Q: What does r²SCAN give for the (111) surface of LiMgPdSn-type AlCoFeTi (ISPIN = 1) (remark: may be polar)?
A: The surface energy σ is 3.4 J/m^2.